DFT results

LAK on r2SCAN geometries run on a-InGaZnO4 at a low density of 4.75 g/cm³, O atom (neighbours In at 2.07 Å (which has 5 O), In at 2.15 Å (6 O), In at 2.17 Å (4 O), In at 2.27 Å (6 O); 2.79 Å from the defect) at an O vacancy (charge +1; the missing O was bonded to 3 In; nearest metals In at 2.0 Å, In at 2.2 Å, In at 2.3 Å, Ga at 3.3 Å and Ga at 3.7 Å) (remark: a learned potential made the glass; this form is never the stable one in HSE06) finished: net s spin on the atom (in its PAW sphere) = 0.009 electrons, net p spin on the atom (in its PAW sphere) = 0.079 electrons
RPBE//rev-vdW-DF2 run on CH4(a) → CH3(a) + H(a) on the Si-terminated (112) face of the tetragonal polymorph of MoSi2 (remark: not checked against measurements) finished: reaction energy (each species adsorbed separately) = -0.65 eV
LAK on r2SCAN geometries run on non-crystalline Ga-Zn oxide of metal composition Ga:Zn = 1:2, O atom (bonded to 1 Ga and 3 Zn; 3.90 Å from the defect) at interstitial H (charge -1; as H on metal; nearest metals Zn at 1.6 Å, Zn at 1.8 Å, Ga at 2.8 Å, Ga at 2.9 Å and Ga at 3.1 Å) (remark: such values missed their lab check; a learned potential made the glass; usually not the lowest form at this charge) finished: quadrupole coupling C_Q of ¹⁷O = -2.54 MHz
RPBE ΔSCF on r2SCAN+rVV10 geometries run on bare NiAl(110), C atom (bonded to 2 H and 2 C) of intact adsorbed EtCOOH, coverage 1.08 per nm² (remark: its lab check passed, but had no case like this; the hole is probably overscreened in this small cell; a charge-transfer final state, so the main line may lie higher) finished: core-level C 1s binding energy (from the Fermi level, calibrated to one measured line) = 286.36 eV
harmonic transition-state theory on r2SCAN+rVV10//rev-vdW-DF2 run on SiC* → C* + Si* on Ru(10-15) (remark: the same calculation in rev-vdW-DF2 missed its lab check on barriers) finished: log10 of the forward rate constant in s⁻¹ (200 °C) = 11.2, log10 of the forward rate constant in s⁻¹ (300 °C) = 11.5, log10 of the forward rate constant in s⁻¹ (400 °C) = 11.7, log10 of the backward rate constant in s⁻¹ (300 °C, per site at unit coverages) = 1.8
one-shot HSE06 on r2SCAN+rVV10 orbitals and geometries run on isolated HfO2(111) slab of 5 cation planes built from the cubic P-43m phase, at +3% biaxial strain, bare, held to its symmetry (remark: not checked against measurements; keeps its phase only while its symmetry is held; the k-mesh can miss a band edge) finished: ionisation energy (polarization's positive face) = 7.44 eV, ionisation energy (polarization's negative face) = 7.39 eV, electron affinity (polarization's positive face) = 1.97 eV, electron affinity (polarization's negative face) = 1.92 eV, computed band gap (counting any surface states) = 5.47 eV
RPBE+D4 run on Ru-doped Cu(111)/bilayer graphene coincidence interface, one solute atom per 0.66 nm², matched at 12:13 surface cells, rotated by 16.1°, graphene strained by -1.5% and -1.5% (remark: not checked against measurements; an idealized interface, with no sites tried inside the graphene) finished: segregation energy from a substitutional site in bulk Cu (negative if bound) (most stable site) = 0.12 eV
DFT-r2SCAN run on wurtzite AlN alloyed with Ca and Hf at 16.7% and 16.7% of the cation sites, respectively, (0001) film at +1% biaxial strain, one quasi-random Al32Ca8Hf8N48 cell (remark: not checked against measurements) finished: longitudinal sound speed along c at open circuit = 7.13 km/s
DFT-r2SCAN run on BN (space group F-43m), vacancy of B next to interstitial H, in its lowest form at each charge (remark: not checked against measurements) finished: lowest principal value of the elastic dipole (positive if it expands the crystal) (charge -2, Fermi level at the valence band top) = 3.0 eV, middle principal value of the elastic dipole (positive if it expands the crystal) (charge -2, Fermi level at the valence band top) = 9.3 eV, highest principal value of the elastic dipole (positive if it expands the crystal) (charge -2, Fermi level at the valence band top) = 9.3 eV
HSE06 (relaxed in HSE06) run on molecular O2 trapped interstitially in an amorphous In/Ga/Zn oxide, In:Ga:Zn = 1:3:6, at a site beside a void where it rests at charge 0 as a triplet O2 molecule, with O bonded to no metal, and O bonded to no metal (remark: a learned potential made the glass; not checked against measurements, and a related check on crystals missed; one site in one model) finished: transition level below conduction band (0/-1) = 1.12 eV
rev-vdW-DF2 run on one silicon atom replacing a host atom 2.0 Å beneath the (111) face of ferromagnetic nickel (remark: this method missed its lab check on pure metals) finished: substitution energy (Si taken from solid Si, Ni returned to ferromagnetic solid Ni) = -1.61 eV, segregation energy (from the like site 4.0 Å deep, negative if this site is favored) = -0.06 eV
HSE06 on r2SCAN geometries run on amorphous phase of In-Ga-Zn-O with 1:3:2 cation stoichiometry, O atom (bonded to 1 In, 1 Ga and 1 Zn at 1.81 to 2.11 Å) (the higher in coupling of 2 such), defect-free, quenched sample 7 (remark: such values missed their lab check; a learned potential made the glass) finished: quadrupole coupling C_Q of ¹⁷O = 6.18 MHz
B3LYP-D4/C-PCM run on second Si–N cleavage intermediate of Si(NH2)(OH)2-N(SiH3)2 (SiN_x cluster model) in aqueous medium with H3PO4 as the attacking reagent, 3 further explicit waters, etchant at 1 mol/L, associative path; at this point: adduct finished: Si-N distance (bond to the leaving group) = 2.003 Å
PBE0-D3(BJ) run on gaseous GeF4 finished: dipole moment = 0.00 D, HOMO energy = -12.75 eV, computed HOMO-LUMO gap = 10.66 eV, zero-point energy = 25.7 kJ/mol, standard entropy at 298 K = 303 J/(mol K), harmonic wavenumber of the strongest infrared band = 795 cm-1
HISS run on O vacancy in the vicinity of the a-Al2O3/a-HfO2 interface, 0.1 Å into the amorphous Al2O3 from interface 1, total charge 0, reaction: the O vacancy + H2 → 2 H on its cations (remark: one path at one site in one model; more than one step, with one saddle converged; a lower spin state wasn't relaxed; not checked against measurements) finished: energy of the transition state relative to the neutral site alone and H2 in the gas = 0.76 eV
harmonic transition-state theory on optB88-vdW//rev-vdW-DF2 run on F loss from adsorbed MoNF3 to give MoNF2* and F* on β-Mo2N(001) with Mo/N termination (remark: the same calculation in rev-vdW-DF2 missed its lab check on barriers) finished: log10 of the forward rate constant in s⁻¹ (200 °C) = 4.9, log10 of the forward rate constant in s⁻¹ (300 °C) = 6.3, log10 of the forward rate constant in s⁻¹ (400 °C) = 7.3, log10 of the backward rate constant in s⁻¹ (300 °C, per site at unit coverages) = 10.0
LAK on r2SCAN geometries run on amorphous phase of In-Ga-Zn-O with 2:1:2 cation stoichiometry, O atom (bonded to 2 In, 1 Ga and 1 Zn; 3.04 Å from the defect) at an O vacancy (charge 0; the missing O was bonded to 3 In and 1 Ga; nearest metals Ga at 1.6 Å, In at 1.9 Å, In at 2.4 Å, In at 2.4 Å and Ga at 3.5 Å) (remark: such values missed their lab check; a learned potential made the glass) finished: quadrupole coupling C_Q of ¹⁷O = 2.81 MHz
HISS run on chlorine incorporated in place of oxygen in an amorphous In-Ga-O network (In-to-Ga ratio of 1 to 1), at an O site originally bonded to Ga at 1.85 Å, Ga at 1.88 Å, Ga at 2.04 Å, Fermi level at the conduction band minimum, against ½Cl2 and ½O2 (remark: a learned potential made the glass; not checked against measurements; one site in one model) finished: formation energy (charge +1) = 2.75 eV
transition-state theory on r2SCAN-D4//PBE0-D3(BJ) run on the gas-phase reaction Co(iPr-amd)3 + H2O → Co(OH)(iPr-amd)2 + HiPr-amd, iPr-amd: N,N'-diisopropylacetamidinato (remark: not checked against measurements; the program warned about an electronic state; the products need a change of spin; the barrier from the reactants' complex may be much higher) finished: log10 of the rate per molecule in s⁻¹ under 100 Pa of the co-reactant (200 °C) = -4.8, log10 of the rate per molecule in s⁻¹ under 100 Pa of the co-reactant (300 °C) = -3.6, log10 of the rate per molecule in s⁻¹ under 100 Pa of the co-reactant (400 °C) = -2.7
rev-vdW-DF2//r2SCAN+rVV10 run on Cu2O(100) surface bearing 5.6 bridging OH groups per nm², representing the native oxide of copper, reaction O-H* + HfCl4 → O-HfCl3* + HCl at a full inhibitor layer of butylphosphonic acid (bound by BuPO3H2 + OH* → PC4H10O3* + H2O; 5.6 per nm²), less one molecule per cell,, 1.43 nm² cell (remark: not checked against measurements; from a constrained structure, not a true saddle; the reference layer relaxed to a lower form; the true top may be higher) finished: transition-state energy (relative to the separated reactants) = 1.14 eV, activation barrier (from the adsorbed state) = 1.58 eV, shift of the transition-state energy by the inhibitor (inhibited less uninhibited surface, each at its best site) = 1.66 eV
HSE06 on r2SCAN geometries run on cubic silicon (Si) (space group Fd-3m), interstitial copper atom at the Frank partial dislocation bounding an extrinsic stacking fault, Burgers vector 1/3⟨111⟩, line along ⟨110⟩, fault plane (111), core structure: 5/7 ring, with every atom fourfold, one defect per 15.4 Å of line (remark: the same calculation in r2SCAN missed its lab check) finished: binding energy to the dislocation (positive if they attract, charge +1) = 0.49 eV, binding energy to the dislocation (positive if they attract, charge 0) = 0.80 eV
r2SCAN + T-matrix and Boltzmann transport run on cubic boron phosphide, C_B defect, neutral, 1 unpaired electron, 1e20 defects/cm³, 300 K, relaxation-time approximation (remark: this method missed its lab check; leaves out scattering by the defect's spin or reorientation; sensitive to a small gap between the defect's levels) finished: phonon frequency (below which 50% of the heat is carried) = 5.1 THz, phonon mean free path (below which 50% of the heat is carried) = 650 nm
RPBE//rev-vdW-DF2 run on reaction Co(Me-amd)2* → Co(CH3NC(CH3)NCH2)(Me-amd)* + H* on Co/Si-terminated CoSi(100) precovered with 6.4 Cl per nm², 1.56 nm² cell, Me-amd: N,N'-dimethylacetamidinate (remark: the reactant is unbound in this method, so this means little) finished: activation barrier from the adsorbed reactant = 0.93 eV
PBEsol on r2SCAN geometries run on hexagonal gallium nitride (GaN) (space group P6_3mc), nitrogen vacancy at the (0001) I1 stacking fault, charge +1 (remark: not checked against measurements) finished: segregation energy (on the site nearest the fault plane, negative if bound, from the side of the polar fault on which the guest's energy is lower) = 0.038 eV, segregation energy (on the lowest site near the fault, negative if bound, from the side of the polar fault on which the guest's energy is lower) = 0.001 eV